Simulation summary

Task: estimate the r²SCAN+rVV10 result for the coincidence interface of Rh(111) with two sheets of graphene (commensurate 13:16 surface cells, θ = 13.9°, ε(graphene) = -1.6%, -1.6%) (remark: an idealized interface).
Answer: lowest formation energy of an interfacial Rh vacancy (against bulk Rh) 1.14 eV and lowest formation energy of an interfacial Rh interstitial (against bulk Rh) 1.13 eV

Q: What does r²SCAN give for the coincidence interface of Rh(111) with O-terminated α-quartz SiO2(0001) (surface cell ratio 13:4, misorientation 13.9°, ε1 = -1.5% and ε2 = -1.5% in SiO₂) (remark: an idealized interface; the clean interface may be only metastable)?
A: The lowest formation energy of an interfacial Rh vacancy (against bulk Rh) is 0.14 eV and the lowest formation energy of an interfacial Rh interstitial (against bulk Rh) is 0.8 eV.

Q: What does r²SCAN give for the coincidence interface of Rh(111) with N-terminated TiN(111) (surface cell ratio 16:13, misorientation 13.9°, ε1 = -0.4% and ε2 = -0.4% in TiN) (remark: an idealized interface)?
A: The lowest formation energy of an interfacial Rh vacancy (against bulk Rh) is 0.42 eV and the lowest formation energy of an interfacial Rh interstitial (against bulk Rh) is 4.10 eV.